First-principles data

| crystal | case | theory | length of the shortest B–C bond at the defect center [Å] | interatomic distance d_Be–C from the defect Be, averaged over 3 adjacent C atoms [Å] |
|---|---|---|---|---|
| 4H-SiC | pair made of beryllium replacing silicon and boron replacing silicon (BeSi–BSi), polytype 4H, defect charge -1, local symmetry C1 | RPBE at r2SCAN's lattice | 1.610 | 1.794 |